Computed values

Be4Se3S (P-43m)
functional: hybrid DFT (HSE06)
net magnetization: 0.00 μB/atom

orthorhombic potassium trifluorostannate(II) (Pnma)
functional: DFT (r2SCAN)
net magnetization: 0.00 μB/atom

monoclinic GaK<sub>7</sub>SbP (C2/m)
functional: DFT (r2SCAN)
net magnetization: 0.00 μB/atom

tetragonal Bi<sub>2</sub>Sr<sub>4</sub>Te (I-42d)
functional: r²SCAN+rVV10
net magnetization: 0.00 μB/atom

trigonal Ga<sub>8</sub>Ge<sub>2</sub>As<sub>8</sub>H<sub>9</sub>Cl<sub>8</sub>F (P3m1)
functional: r²SCAN+rVV10
net magnetization: 0.00 μB/atom

orthorhombic GeB<sub>3</sub> (Imma)
functional: DFT (r2SCAN)
net magnetization: 0.00 μB/atom

CuAu-type copper gallium diselenide
functional: DFT (r2SCAN)
net magnetization: 0.00 μB/atom

CaMnSn (P4/nmm)
functional: DFT (r2SCAN)
net magnetization: 0.00 μB/atom

trigonal Hf<sub>6</sub>ON<sub>2</sub> (P-31m)
functional: DFT (r2SCAN)
net magnetization: 0.00 μB/atom

tetragonal SnMnGeO<sub>6</sub> (P4<sub>2</sub>nm)
functional: r²SCAN+U
net magnetization: 0.33 μB/atom

γ-LiFeO2 (I41/amd)
functional: r²SCAN+U
net magnetization: 0.00 μB/atom

rhombohedral germanium selenide (R-3m)
functional: r²SCAN+D4
net magnetization: 0.00 μB/atom